## TiWTa₄C₆ (No. 156)
PET-OMAD-S (machine-learned potential) results
E_form: -0.6 eV per atom

## PdPtCs₄C₄ (No. 164)
DFT-PBEsol results
remark: doubtful
hole conductivity effective mass (directional harmonic mean): 0.464 m_e

## Ti₂BiNaO₆ (No. 146)
PBE+U results
volume: 12 A^3/atom

## MgGeO2 (Pm)
DFT (r2SCAN) results
remark: doubtful
hole conductivity effective mass (directional harmonic mean): 3.568 m_e

## FeLiP (No. 129), -1.5% uniaxial strain along [001]
DFT (r2SCAN) results
volume: 13 A^3/atom

## NbZrSr₂O₆ (No. 123)
DFT-PBE results
K0: 162 GPa

## AlGeSiO6 (P2), on the lattice of GaGeSiO6
DFT (LDA) results
nearest-neighbor distance averaged over all atoms: 1.663 Å
average nearest-neighbor distance at the 4-coordinate Al site: 1.735 Å

## Hf3TiAl2C2 (P-3m1), P-3m1 order with 0% unlike pairs
r²SCAN+rVV10 results
remark: doubtful: it includes the strain energy of another functional's geometry
E_form: -0.8 eV per atom

## Re₃VZrHf (No. 186), +1.5% biaxial strain in the (0001) plane
DFT-PBE results
density of states within about 0.4 eV of the Fermi energy: 0.785 states/eV per atom
E_strained − E_unstrained: 9.192 meV atom⁻¹
average in-plane stress (tensile positive): 5.660 GPa

## CoPtFeMn (No. 47), +1% biaxial strain in the (100) plane, other dimensions held
DFT-PBEsol results
density of states within about 0.4 eV of the Fermi energy: 1.152 states/eV per atom
largest local spin magnetic moment μ_spin: 2.811 Bohr magnetons

## SnFe₄Ge₇ (No. 38), -1% biaxial strain in the (100) plane
DFT-PBEsol results
total magnetic moment per atom: 0.4 Bohr magnetons per atom

## Ti₃Nb₅N₈ (No. 10), -2% uniaxial strain along [010]
DFT-PBEsol results
E_strained − E_unstrained: 4.563 meV atom⁻¹
σ_uniaxial (tensile > 0): -6.985 GPa